Ca3Mn2Ni4As6 [I4/mmm] was studied in r2SCAN meta-GGA, where its density equals 5.66 g/cm³, its energy above competing phases equals 44 meV/atom, its cohesive energy equals 3.98 eV/atom and its states at Fermi level equals 0.38 per eV per atom.
Ti$_{2}$FeRh$_{2}$Sn$_{2}$ [P$\bar{4}$m2, tetragonal] was studied in r2SCAN meta-GGA, where its net moment equals 0.00 μB/atom.
Within r2SCAN+U, Li$_{2}$Ni$_{5}$MnO$_{8}$ [Cmcm, orthorhombic] is found to have a shear modulus of 95 GPa and a Young's modulus of 240 GPa.
C15 ZrCo$_{2}$ was studied in r2SCAN meta-GGA, where its largest atomic moment equals 1.39 μB, its magnetisation equals 0.56 T, its size of the spin polarisation at Fermi level equals 33 % and its lead of parallel spins over the best other order equals 47.2 meV per magnetic atom.